With r²SCAN+rVV10, we obtain for Zn$_{0.67}$Mg$_{0.33}$O in the NaCl (B1) structure with 8.33% gallium on the metal sites and compensating metal vacancies on 4.17% of them (stress-free, one quasi-random Zn26Mg16Ga4O48 cell) a mean net Bader charge of Zn of 1.33 e, a mean net Bader charge of Mg of 1.75 e, a mean net Bader charge of Ga of 1.96 e and a mean net Bader charge of O of -1.47 e.